Computed values

| Crystal | Symmetry | System | Theory | Result |
|---|---|---|---|---|
| SnGe7 | P3m1 | neutral Sn vacancy, 32-atom cell, Sn-rich | PET-OMat-S (machine-learned potential) | formation energy 1.87 eV |
| InGaAlP3 | P3m1 | - | HSEsol | theoretical widest gap near the Fermi level 1.933 eV; theoretical gap between filled and empty levels 1.933 eV |
| rhombohedral GaAgNBr | R3m, rhombohedral | (11-20) face, 5.0 Å film | PET-MAD-S 1.6 (machine-learned potential) | surface energy 0.60 J/m2 |
| orthorhombic MoWNbSi6 | Fmm2, orthorhombic | - | DFT (PBEsol) | lattice constant a 4.551 Å; lattice constant b 7.931 Å; lattice constant c 13.65 Å |
| orthorhombic LaB4C2 | Amm2, orthorhombic | substitutional Hf impurity at the La site, 1 in 4 | MACE-MPA-0 (machine-learned potential) | substitution energy 3.02 eV |
| rhombohedral BiNbLi2O6 | R-3, rhombohedral | (11-20) face, 10.5 Å film | DFT (LDA) | ionization energy 7.33 eV |
| monoclinic Zn5MgO6 | Cm, monoclinic | neutral H in an interstitial position, 24-atom cell, from the pure elements | SevenNet-0 (machine-learned potential) | formation energy 1.35 eV |
| trigonal GaCCl | P-3m1, trigonal | two-dimensional (2D) nanosheet, 1 layer | rev-vdW-DF2 | mean distance to the nearest neighbour 2.015 Å; height between the outermost atoms 6.692 Å; lattice constant a 3.313 Å |